DFT results

* orthorhombic AlB$_{4}$P$_{4}$Sb [Imm2]: r2SCAN meta-GGA theoretical bandgap energy 0.00 eV
* rhombohedral BaPd$_{2}$Si [R$\bar{3}$m]: HSE06 hybrid DFT theoretical bandgap energy 0.00 eV